1. Ga₂TaNbO₈ (space group Cmmm), at 6 GPa: PET-OMat-S (machine-learned potential) volume 11.0 Å³/atom
2. Mg₄SnSiO₈ (space group P3m1): DFT (LDA) hole mass (harmonic mean over directions) 3.233 m_e